DFT results

Formula & Space group & System & Method & Remark & Result \\
\hline
trigonal ZrMn$_{2}$O$_{6}$ & P$\bar{3}$1m & on the lattice of TiMn2O6 & r2SCAN+rVV10 & - & calculated E$_{gap}$ 2.07 eV \\
tetragonal AgCuIn$_{2}$Se$_{4}$ & I$\bar{4}$ & +3% shear strain between [001] and [100] & DFT-PBEsol & without LO-TO splitting & maximum zone-center phonon frequency (no LO-TO splitting) 209 1/cm \\
ZrSc2Fe3Pt6 & C2/m & - & PBEsol+DMFT & - & largest paramagnetic-state d-shell local moment at long times 2.418 Bohr magnetons; max. instantaneous d moment 2.642 Bohr magnetons \\
hexagonal lithium phosphide & - & at 3 GPa & DFT-PBEsol & - & minimum optical phonon frequency ω$_{min}$ at the Γ point (imaginary modes negative) 131.6 1/cm \\
orthorhombic LiGaSSe & I2$_{1}$2$_{1}$2$_{1}$ & - & DFT (LDA) & - & mean atomic volume 20.7 Å^3/atom \\
rhombohedral VFeF$_{6}$ & R$\bar{3}$ & +2% biaxial strain in the (0001) plane & HSE12 & - & highest spin moment of any atom 4.324 Bohr magnetons \\
tetragonal WPt$_{5}$Al$_{4}$ & P4/mmm & - & SevenNet-l3i5 (machine-learned potential) & without LO-TO splitting & maximum zone-center phonon frequency (no LO-TO splitting) 323 1/cm \\
trigonal LiIrS$_{2}$ & P$\bar{3}$m1 & - & HSE12 & - & calculated minimum direct band gap 2.762 eV \\